Computed values

compound & symmetry & case & functional & remark & result \\
\hline
orthorhombic SrPdNiAl5 & No. 44 & - & HSE06 & - & elastic Debye temperature 434.9 K \\
Pd6CuAl2 & Fmmm & - & r²SCAN & - & elastic Debye temperature 339.9 K \\
CdZn4SeTe4 & Imm2 & - & PBEsol & - & elastic Debye temperature 216.4 K; hole mass (harmonic mean over directions) 0.187 m_e \\
LiGa3As2Se2 & P-4m2 & - & r²SCAN & - & elastic Debye temperature 290.1 K \\
monoclinic Sc6ZrTiO2 & No. 8 & - & PBEsol & - & elastic Debye temperature 444.2 K \\
MnPbF6 & P-1 & on the lattice of MnSnF6 & r²SCAN & - & elastic Debye temperature 196.8 K \\
rhombohedral GaAl3N4 & No. 160 & - & PBEsol & - & elastic Debye temperature 805.5 K \\
orthorhombic InGaPSb & No. 17 & - & PBEsol & - & elastic Debye temperature 265.3 K \\
monoclinic Cd2HfZrN4 & No. 10 & - & r²SCAN & - & elastic Debye temperature 404.8 K \\
tetragonal MgAt2 & No. 122 & - & PBEsol & - & elastic Debye temperature 80.18 K \\
tetragonal MgNa2SnS4 & No. 82 & with the lattice vectors of MgNa2SnSe4 & HSE06 & doubtful: it relaxed to a cell whose proportions differ from the given one's by over 8% & elastic Debye temperature 245.3 K \\
hexagonal La2S2HF & No. 187 & - & r²SCAN & - & elastic Debye temperature 383.1 K \\
tetragonal MgScAlTe4 & No. 82 & - & r²SCAN & - & elastic Debye temperature 167.9 K \\
orthorhombic RbIn3I4 & No. 65 & - & r²SCAN & - & elastic Debye temperature 106.4 K \\
monoclinic NbTa4Mo & No. 12 & - & r²SCAN & - & elastic Debye temperature 276.9 K \\
CsKMgPb & Ama2 & - & PET-OMAD-S (machine-learned potential) & - & elastic Debye temperature 116.7 K \\